[HSE06+D3(BJ)] Ti2S3Te (#156), at p = 2 GPa: N(E) within ~0.2 eV of E_F = 0.226 states/eV per atom
[DFT (r2SCAN)] Al2In3P2As3 (#44): m_e* = 0.09 m₀
[DFT-LDA] AuCl3 (#14): m_e* = 2.39 m₀
[TM] AlSiTaO6 (P42nm) (remark: doubtful: it includes the strain energy of another functional's geometry): enthalpy of formation = -2.9 eV per atom
[hybrid DFT (HSE06)] Na2HgSnS2Te2 (Fmm2), +0.5% uniaxial strain along [001]: computed band gap = 0.7 eV
[hybrid DFT (HSE06)] AlInCu2S2Se2 (#1), at p = 1.5 GPa: computed smallest direct gap = 1.853 eV, hole effective mass (harmonic mean over directions) = 0.487 m₀
[rVV10] C7H3F2N (#11), at p = 1 GPa: lowest ω_opt(Γ) (< 0 if imaginary) = 43.34 cm⁻¹
[optB86b-vdW] Pd2Si (#225): lowest ω_opt(Γ) (< 0 if imaginary) = 186.4 cm⁻¹
[DFT (PBEsol)] RhAgCs2F6 (#225): lowest ω_opt(Γ) (< 0 if imaginary) = 67.45 cm⁻¹, photon energy at which the absorption coefficient reaches 10 μm⁻¹ = 2.543 eV, reflectance at 589 nm = 14.34 %, index of refraction at 589 nm = 2.219, extinction coefficient at 589 nm = 0.011, index of refraction at 193 nm = 1.830
[DFT (r2SCAN)] Au6In5 (C2/m), -3% uniaxial strain along [100]: longest center-to-vertex distance in the Au coordination polyhedron = 3.668 Å, mean lateral strain ε_lat = 1.388 %
[DFT (r2SCAN)] Pd2CuSn (Pmma): N(E) within ~0.4 eV of E_F = 0.431 states/eV per atom
[hybrid DFT (HSE06)] IrSc3O6 (#148), biaxially strained by +0.5% in the (0001) plane: computed smallest direct gap = 3.855 eV
[TASK] PtN2 (Pa-3), -1.6% biaxial strain in the (001) plane (remark: doubtful): hole effective mass (harmonic mean over directions) = 0.246 m₀
[hybrid DFT (HSE06)] TiPo (#194): N(E) within ~0.2 eV of E_F = 0.443 states/eV per atom, mean magnitude of the group velocity on the Fermi surface = 2.630 10⁵ m/s
[PET-OMat-S (machine-learned potential)] SrBa3Ge2O8 (#38), shear strain of +3% between the [100] and [010] directions: strain-induced change in total energy = 1.975 meV/atom, tangential stress = 1.404 GPa
[PET-OMAD-S (machine-learned potential)] Zn2Mg5Se3Te4 (#160): Hill shear modulus = 14.11 GPa, E_Hill = 38.07 GPa, elastic stiffness c11 = 66.04 GPa, elastic stiffness c12 = 33.42 GPa, elastic stiffness c13 = 26.63 GPa, elastic stiffness c33 = 72.60 GPa